Simulation summary

According to DFT-PBE, MnCoFe3Ni3 (P-4m2, no. 115) (remark: not the ground state) has a net magnetic moment of 1.75 μB/atom.

According to DFT-HSE06, FeCoF4 (Cmmm) (-2.4% uniaxial strain along [010], other dimensions held) has a net magnetic moment of 0.17 μB/atom.